First-principles data

## hydroxylated monoclinic ZrO2(-111), with 4.5 bridging OH per nm², reaction Ru(tmm)(CO)3 → Ru(tmm)(CO)2* + CO (Ru(tmm)(CO)3 = tricarbonyl(trimethylenemethane)ruthenium) at a full inhibitor layer of trimethoxy(propyl)silane (bound by Si(nPr)(OMe)3 + H* → SiC5H13O2* + CH4O; 2.3 per nm²), 1.33 nm² cell, gas at 10 Pa
transition-state theory on HSE06-D3(BJ)//r2SCAN+rVV10 results
remark: not checked against measurements; from a constrained structure, not a true saddle; the final products' energy is unknown; with estimated vibrations
log10 of the net rate per site in s⁻¹ at 150 °C, ignoring competing reactions: -61.7
log10 of the net rate per site in s⁻¹ at 250 °C, ignoring competing reactions: -50.1
log10 of the net rate per site in s⁻¹ at 350 °C, ignoring competing reactions: -42.1

## amorphous Al$_2$O$_3$ surface with an OH density of 7.2 nm⁻², reaction Ru(tmm)(CO)3 → Ru(tmm)(CO)2* + CO (Ru(tmm)(CO)3 = tricarbonyl(trimethylenemethane)ruthenium), 1.11 nm² cell, gas at 10 Pa
transition-state theory on r2SCAN+rVV10 results
remark: this method missed its lab check on sticking probabilities; a lower path may exist; one patch of a glass that a learned potential made; the slab has a lower form
log10 of the net rate per site in s⁻¹ at 150 °C, ignoring competing reactions: -10.4
log10 of the net rate per site in s⁻¹ at 250 °C, ignoring competing reactions: -8.5
log10 of the net rate per site in s⁻¹ at 350 °C, ignoring competing reactions: -7.1
log10 of the net rate per site in s⁻¹ at 450 °C, ignoring competing reactions: -6.2

## amorphous InGaZnO4 with 6.9 OH per nm², reaction C6H6N* + H* → aniline at a full inhibitor layer of aniline (bound by aniline + OH* → C6H6N* + H2O; 4.3 per nm²), 1.16 nm² cell
transition-state theory on rev-vdW-DF2//r2SCAN+rVV10 results
remark: r2SCAN+rVV10 missed its lab check on layers' densities and losses; one patch of a glass that a learned potential made; the loss may only thin the layer; the slab has a lower form
log10 of the net rate per site in s⁻¹ at 150 °C, ignoring competing reactions: -2.7
log10 of the net rate per site in s⁻¹ at 250 °C, ignoring competing reactions: 0.4
log10 of the net rate per site in s⁻¹ at 350 °C, ignoring competing reactions: 2.5
log10 of the net rate per site in s⁻¹ at 450 °C, ignoring competing reactions: 4.0

## amorphous Si3N4 with 4.3 NH2 and 4.3 NH per nm², reaction NH2* + CF3C2H4SH → C3H4F3S* + NH3, 1.16 nm² cell, gas at 10 Pa
transition-state theory on HSE06-D3(BJ)//r2SCAN+rVV10 results
remark: r2SCAN+rVV10 missed its lab check on sticking probabilities; its edge-sharing tetrahedra may be unusually reactive; one patch of a glass that a learned potential made; the slab has a lower form
log10 of the net rate per site in s⁻¹ at 150 °C, ignoring competing reactions: -4.2
log10 of the net rate per site in s⁻¹ at 250 °C, ignoring competing reactions: -3.7
log10 of the net rate per site in s⁻¹ at 350 °C, ignoring competing reactions: -3.4
log10 of the net rate per site in s⁻¹ at 450 °C, ignoring competing reactions: -3.2

## bare Mo(110) surface, reaction Ru(C6H6)(chd) → Ru(C6H6)* + chd* (Ru(C6H6)(chd) = (benzene)(1,3-cyclohexadiene)ruthenium), 1.12 nm² cell, gas at 10 Pa
transition-state theory on r2SCAN+rVV10 results
remark: this method missed its lab check on sticking probabilities; crowded by its periodic images; from a constrained structure, not a true saddle; the adsorbed molecule has a nearly broken bond; the product can fall back, so it assumes a further step that takes 1 s; with estimated vibrations
log10 of the net rate per site in s⁻¹ at 150 °C, ignoring competing reactions: 0.9
log10 of the net rate per site in s⁻¹ at 250 °C, ignoring competing reactions: 1.0
log10 of the net rate per site in s⁻¹ at 350 °C, ignoring competing reactions: 1.1
log10 of the net rate per site in s⁻¹ at 450 °C, ignoring competing reactions: 1.1

## amorphous HfO$_2$ surface with an OH density of 6.7 nm⁻², reaction MoO2Cl2 → MoO2Cl* + Cl* at a full inhibitor layer of acetylacetone (enol) (bound by Hacac + OH* → C5H7O2* + H2O; 3.3 per nm²), 1.19 nm² cell, gas at 10 Pa
transition-state theory on rev-vdW-DF2//r2SCAN+rVV10 results
remark: not checked against measurements; a surface atom is drawn up, over an unknown barrier; from a constrained structure, not a true saddle; one patch of a glass that a learned potential made; the product can fall back, so it assumes a further step that takes 1 s; the top may be a constrained point on the way into the layer; with estimated vibrations
log10 of the net rate per site in s⁻¹ at 250 °C, ignoring competing reactions: -13.2
log10 of the net rate per site in s⁻¹ at 400 °C, ignoring competing reactions: -13.3
log10 of the net rate per site in s⁻¹ at 550 °C, ignoring competing reactions: -13.4

## amorphous SiO2 with 4.1 OH per nm², reaction O-H* + SiH3(nBu) → O-SiH2(nBu)* + H2 (SiH3(nBu) = butylsilane), 1.45 nm² cell, gas at 10 Pa
transition-state theory on rev-vdW-DF2//r2SCAN+rVV10 results
remark: this method missed its lab check on sticking probabilities; one patch of a glass that a learned potential made; the slab has a lower form
log10 of the net rate per site in s⁻¹ at 150 °C, ignoring competing reactions: -10.8
log10 of the net rate per site in s⁻¹ at 250 °C, ignoring competing reactions: -9.1
log10 of the net rate per site in s⁻¹ at 350 °C, ignoring competing reactions: -8.0
log10 of the net rate per site in s⁻¹ at 450 °C, ignoring competing reactions: -7.1

## NH-terminated TiN(111) (a full NH monolayer on the sites of the next N layer), reaction N-H* + SiMe3(NMe2) → N-SiMe3* + HNMe2 (SiMe3(NMe2) = (dimethylamino)trimethylsilane), 0.93 nm² cell, gas at 10 Pa
transition-state theory on optB88-vdW//r2SCAN+rVV10 results
remark: r2SCAN+rVV10 missed its lab check on sticking probabilities
log10 of the net rate per site in s⁻¹ at 150 °C, ignoring competing reactions: -27.0
log10 of the net rate per site in s⁻¹ at 250 °C, ignoring competing reactions: -22.7
log10 of the net rate per site in s⁻¹ at 350 °C, ignoring competing reactions: -19.7
log10 of the net rate per site in s⁻¹ at 450 °C, ignoring competing reactions: -17.6

## bare Ru(0001) surface, reaction [C4H9S]* + Hf(NO3)4 → NO3* + [C4H9S]Hf(NO3)3 at a full inhibitor layer of butanethiol (bound by BuSH → C4H9S* + ½ H2; 5.7 per nm²), less one molecule per cell,, 1.57 nm² cell, gas at 10 Pa
transition-state theory on optB88-vdW//r2SCAN+rVV10 results
remark: not checked against measurements; from a constrained structure, not a true saddle; the adsorbed precursor is ionized, so this holds only at about one per cell; the top may be a constrained point on the way into the layer; with estimated vibrations
log10 of the net rate per site in s⁻¹ at 150 °C, ignoring competing reactions: -17.3
log10 of the net rate per site in s⁻¹ at 250 °C, ignoring competing reactions: -12.4
log10 of the net rate per site in s⁻¹ at 350 °C, ignoring competing reactions: -9.6

## bare Cu(111), reaction Hf(OiPr)4 → C12H27HfO4* + H* (by C-H scission; Hf(OiPr)4 = tetraisopropoxohafnium) at a full inhibitor layer of aniline (bound by aniline → C6H6N* + ½ H2; 5.4 per nm²), less one molecule per cell,, 1.48 nm² cell, gas at 10 Pa
transition-state theory on r2SCAN+rVV10 results
remark: not checked against measurements; assumes that the H is carried off; with estimated vibrations
log10 of the net rate per site in s⁻¹ at 150 °C, ignoring competing reactions: -12.5
log10 of the net rate per site in s⁻¹ at 250 °C, ignoring competing reactions: -10.9
log10 of the net rate per site in s⁻¹ at 350 °C, ignoring competing reactions: -9.8

## bare W(110) surface, reaction HfCp(NMe2)3 → C11H22HfN3* + H* (by C-H scission; HfCp(NMe2)3 = (cyclopentadienyl)tris(dimethylamido)hafnium) at a full inhibitor layer of trimethylamine (bound by NMe3 → C3H8N* + ½ H2; 3.4 per nm²), less one molecule per cell,, 1.48 nm² cell, gas at 10 Pa
transition-state theory on optB88-vdW//r2SCAN+rVV10 results
remark: not checked against measurements; assumes that the H is carried off; with estimated vibrations
log10 of the net rate per site in s⁻¹ at 150 °C, ignoring competing reactions: -4.0
log10 of the net rate per site in s⁻¹ at 250 °C, ignoring competing reactions: -4.6
log10 of the net rate per site in s⁻¹ at 350 °C, ignoring competing reactions: -5.0